First-principles data

Within r2SCAN+rVV10, rhombohedral Sr6PbZr(BO3)6 (space group R-3, rhombohedral) is found to have a magnetic moment of 0.00 μB per atom.
Experiment gives Cd2InSbO6 (rhombohedral Mg3TeO6 type, R-3) a density of 7.01 g/cm³ (X-ray density). rhombohedral Cd2InSbO6 (space group R3, rhombohedral) was studied in r²SCAN, where its mass per unit volume equals 7.11 g/cm^3, its energy above the lowest-energy combination of other phases equals -3 meV atom⁻¹ and its cohesive energy Ec equals 3.96 eV per atom.